{"formula": "amorphous InGaZnO4 of low density (4.75 g/cm³)", "case": "O atom (bonded to 2 In and 1 Zn; 3.40 Å from the defect) at interstitial H (charge -1; as H on metal; nearest metals Zn at 1.7 Å, In at 1.8 Å, Zn at 2.9 Å, In at 3.2 Å and Ga at 3.3 Å)", "xc": "r²SCAN", "remark": "not checked against measurements; a learned potential made the glass; usually not the lowest form at this charge; without the cell's charged background, about 0.2 eV higher per unit of positive charge; with the core hole its sign may differ", "initial-state O 1s binding-energy shift (relative to its element's mean in the defect-free film) [eV]": -0.16, "initial-state O 1s binding-energy shift (relative to the same atom without the defect) [eV]": -0.22}